compound & system & functional & remark & quadrupole coupling C_Q of ⁷¹Ga [MHz] & field-gradient asymmetry η \\
\hline
amorphous InGaZnO4 & Ga atom (bonded to 4 O; 3.33 Å from the defect) at interstitial H (charge -1; as H on metal; nearest metals Zn at 1.7 Å, Zn at 1.8 Å, In at 2.2 Å, Zn at 2.5 Å and In at 3.2 Å) & r2SCAN & such values missed their lab check; a learned potential made the glass; usually not the lowest form at this charge & 17.7 & 0.57 \\